Calculated properties

| Compound | System | Functional | Isotropic ¹³C hyperfine coupling constant [MHz] | Dipolar ¹³C hyperfine coupling constant T (A∥ = a_iso + 2T) [MHz] | Spin density integrated over the atom's Voronoi cell [electrons] |
|---|---|---|---|---|---|
| 4H-SiC | Cl_C-F_i pair, 4H polytype, charge +1, spin 1/2, on the hexagonal site of C, about C1 symmetry, nucleus: C with 4 Si at 1.86 to 1.90 Å, 4.38 Å from the atom with the most spin | PBEsol on HSE06 geometries | 31.7 | 0.82 | 0.013 |